Simulation summary

formula & symmetry & system & method & remark & result & expt. \\
\hline
indium monosulfide & - & Te incorporated on the S sublattice (Te_S) in a sheet, on 1 of 18 sublattice sites & DFT (PBEsol) & doubtful & substitution energy 0.63 eV & - \\
yttrium tetraboride & P4/mbm & (1 0 0) surface plane, d_slab = 7.0 Å & DFT-LDA & - & surface energy 2.83 J/m² & - \\
Sn2Si6C7Ge & P3m1 & vanadium incorporated on the Sn sublattice (site 1 of 2), 16.7% V-doped & DFT (PBE) & - & density of states within about 0.4 eV of the Fermi level 0.178 states/eV per atom & - \\
zinc-blende SnC & F-43m & neutral Sn vacancy, 32-atom cell & DFT-LDA & - & net spin moment of the cell 2 μB; largest spin moment on one atom 0.216 μB & - \\
MoTa3Se8 & Cm & P incorporated on the Se sublattice (P_Se) (site 7 of 8), 12.5% P-doped & optB88-vdW & - & density of states within about 0.4 eV of the Fermi level 0.577 states/eV per atom & - \\
InGa2SbBi2 & P3m1 & neutral Sb-site vacancy (V_Sb), 24-site supercell & DFT (r2SCAN) & - & density of states within about 0.4 eV of the Fermi level 0.217 states/eV per atom & - \\
B2 GaCo & Pm-3m & - & MACE-MPA-0 (machine-learned potential) & - & formation energy -0.29 eV per atom & formation enthalpy = -71 kJ/mol (B2) \\
Ce2SiGe & Pmn21 & - & DFT-LDA & - & magnetic moment 0.19 μB per atom & - \\